- β-phase Si3N4(0001) at coverages of 6.0 NH2 nm⁻² and 6.0 NH nm⁻², reaction N-Zr(NH2)2(NMe2)* + NH3 → N-Zr(NH2)3* + HNMe2 (co-reactant's ligand exchange; following N-H* + Zr(NMe2)4 → N-Zr(NMe2)3* + HNMe2 and then N-Zr(NMe2)3* + NH3 → N-Zr(NH2)(NMe2)2* + HNMe2 and then N-Zr(NH2)(NMe2)2* + NH3 → N-Zr(NH2)2(NMe2)* + HNMe2; the grafted Zr is bonded to one N, one NH and one NH2 of the surface), A_cell = 1.50 nm²: HSE06-D3(BJ)//r2SCAN+rVV10 (remark: not checked against measurements) reaction energy (from the separated reactants to the separated products) 0.23 eV, reaction energy (from the separated reactants to the separated products, at the best site found) 0.17 eV, reaction energy (from the separated reactants to the adsorbed products, before desorption) -0.19 eV, desorption energy of the gaseous product 0.43 eV
- cyclo[CCH(O)CH2CH2CCHCHCH2]* + O* → cyclo[CCH(O)CH2CH2CCHCHCH]* + OH* on Rh(100): r2SCAN+rVV10//rev-vdW-DF2 (remark: not checked against measurements) reaction energy (each species adsorbed separately) -0.33 eV